Compound	Space group	Method	Remark	Formation energy [eV per atom]
HfAlPd6	P4/mmm	HSE06	doubtful: it includes the strain energy of another functional's geometry	-0.9